{"compound": "CaLiIn5", "space_group": "P4/mmm, tetragonal", "method": "AM05", "electronic density of states near the Fermi level (within about 0.2 eV) [states/eV per atom]": 0.475}